Simulation summary

## RuPt6Ni (P4/mmm)
LDA results
average volume per atom: 14.0 Å³/atom

## MgMoIr2 (P4/mmm)
PBEsol results
average volume per atom: 14.8 Å³/atom